Simulation summary

PBE gives the (100) surface of CaPd2Ge2 (I4/mmm) (6.5 Å film) a γ$_{surf}$ of 0.94 J/m².

MACE-MPA-0 (machine-learned potential) predicts that the (100) surface of InAl3As4 (I4/mmm) (13.4 Å film) has a γ$_{surf}$ of 0.25 J/m².

PBEsol gives a (010)-oriented Ca$_2$PbO$_4$ surface (Pbam) (14.6 Å slab) a γ$_{surf}$ of 1.11 J/m².

PBE gives a (001)-oriented BaCO$_3$ surface (Pnma) (17.7 Å slab) (remark: doubtful: it includes the strain energy of another functional's geometry) a γ$_{surf}$ of 0.48 J/m².

MACE-MPA-0 (machine-learned potential) predicts that the (10-10) surface of AlInO3 (P63/mmc) (5.7 Å film) has a γ$_{surf}$ of 0.75 J/m².

LDA predicts that a (001) slab of sylvite (KCl) (9.3 Å slab) has a γ$_{surf}$ of 0.20 J/m². In the lab, the (001) surface of KCl (Fm-3m) shows a surface energy of 0.11 J/m² ((001) face, extrapolated to 0 K, cleavage or contact angle).

WC predicts that a (010)-oriented PtNiGeSi surface (Pmn2$_1$) (10.8 Å slab) (remark: doubtful: it includes the strain energy of another functional's geometry) has a γ$_{surf}$ of 1.70 J/m².

PET-MAD-S 1.6 (machine-learned potential) predicts that a (111)-oriented Au surface (Im-3m) (3.7 Å slab) has a γ$_{surf}$ of 1.16 J/m². In experiments on Au (fcc, Fm-3m), the mean surface energy is 1.4 J/m² (solid surface tension).

PBEsol gives a (010)-oriented Ti$_2$Al$_2$CN surface (Imm2) (4.2 Å slab) a γ$_{surf}$ of 1.39 J/m².

PET-OMAD-S (machine-learned potential) predicts that a (11-20)-oriented Sn$_2$GeSeTe$_2$ surface (P3m1) (4.3 Å slab) has a γ$_{surf}$ of 0.25 J/m².

PET-OMat-S (machine-learned potential) gives a (001)-oriented Cr3S4-type Co$_3$Se$_4$ surface (15.8 Å slab) a γ$_{surf}$ of 1.03 J/m².

r2SCAN gives a (10-11)-oriented Ag$_4$Al surface (R-3m) (5.0 Å slab) a γ$_{surf}$ of 0.97 J/m².

PET-MAD-S 1.6 (machine-learned potential) gives a (10-10) slab of sudburyite (PdSb) (10.6 Å slab) a γ$_{surf}$ of 0.71 J/m².

LDA gives the (010) surface of GeSiO4 (Cmmm) (6.2 Å film) (remark: doubtful: it includes the strain energy of another functional's geometry) a γ$_{surf}$ of 1.20 J/m².

PBEsol predicts that a (001)-oriented KNaTe surface (Pnma) (14.1 Å slab) (remark: doubtful: it includes the strain energy of another functional's geometry) has a γ$_{surf}$ of 0.29 J/m².

PBEsol gives a (100)-oriented PdNiGe$_2$ surface (Pmn2$_1$) (3.6 Å slab) (remark: doubtful: it includes the strain energy of another functional's geometry) a γ$_{surf}$ of 1.32 J/m².